Y8C3OSe4 (R-3m) / DFT (r2SCAN) / superconducting temperature at other mu star (0.10): 0.21 K / superconducting temperature at other mu star (0.16): 0.00 K
LaPt2Zn2 (I4/mmm) / DFT (r2SCAN) / superconducting temperature at other mu star (0.10): 0.72 K / superconducting temperature at other mu star (0.16): 0.20 K
V2CAs MAX phase / DFT (r2SCAN) / superconducting temperature at other mu star (0.10): 3.4 K / superconducting temperature at other mu star (0.16): 0.90 K
LiCaPb (P-6m2) / DFT (r2SCAN) / superconducting temperature at other mu star (0.10): 0.00 K / superconducting temperature at other mu star (0.16): 0.00 K
TaFeP (Pnma) / PBEsol + spin-orbit coupling / superconducting temperature at other mu star (0.10): 0.00 K / superconducting temperature at other mu star (0.16): 0.00 K
TaNb2Mo3 (P4/mmm) / PBEsol + spin-orbit coupling / superconducting temperature at other mu star (0.10): 0.00 K / superconducting temperature at other mu star (0.16): 0.00 K
V6SnSb (Pm-3) / PBEsol + spin-orbit coupling / superconducting temperature at other mu star (0.10): 4.7 K / superconducting temperature at other mu star (0.16): 2.0 K
lanthanum tritelluride (Cmcm) / PBEsol + spin-orbit coupling / superconducting temperature at other mu star (0.10): 1.2 K / superconducting temperature at other mu star (0.16): 0.35 K
BaSrCuGeSi2 (Fmmm) / DFT (r2SCAN) / superconducting temperature at other mu star (0.10): 0.00 K / superconducting temperature at other mu star (0.16): 0.00 K